Calculated properties

compound  case  functional  result
GaN (gallium nitride)  Ge_Ga-Li_Ga pair, charge +1, spin 1, about C1 symmetry, nucleus: Ga with 4 N at 1.93 to 1.95 Å, 1.95 Å from the atom with the most spin  r2SCAN on HSE06 geometries  quadrupole coupling eQVzz/h of ⁶⁹Ga 13.1 MHz; net spin on the atom (in its Voronoi cell) -0.006 electrons
monoclinic gallium oxide  Zn_Ga-Zr_Ga pair, charge +1, spin 1/2, on the Ga site with 4 O at a mean 1.84 Å and the Ga site with 6 O at a mean 2.00 Å, about C1 symmetry, nucleus: Ga with 4 O at 1.83 to 1.87 Å, 3.19 Å from the atom with the most spin  HSE06  quadrupole coupling eQVzz/h of ⁶⁹Ga 19.4 MHz; field-gradient asymmetry η 0.82; net spin on the atom (in its Voronoi cell) -0.003 electrons; net s spin on the atom (in its PAW sphere) -0.002 electrons; net p spin on the atom (in its PAW sphere) -0.003 electrons; net d spin on the atom (in its PAW sphere) 0.001 electrons